Within MACE-MPA-0 (machine-learned potential), La₂CdSi (No. 38) (remark: without LO-TO splitting) is found to have a highest phonon wavenumber at q = 0 (without LO–TO splitting) of 196 cm^-1.